{"compound": "La₃Pt₈Ga₃", "space_group": "C2/m", "system": "(201̄) slab", "method": "r2SCAN+rVV10", "work function [eV]": 4.32}
{"compound": "SmPt₃B", "space_group": "P4mm", "system": "(110) slab", "method": "r2SCAN", "work function [eV]": 3.98}
{"compound": "TiAlSi", "space_group": "Cmcm", "system": "(021) surface", "method": "r2SCAN", "work function [eV]": 4.17}
{"compound": "BaCu₂Al₃", "space_group": "P6/mmm", "system": "(112̄0) slab", "method": "r2SCAN+rVV10", "work function [eV]": 3.68}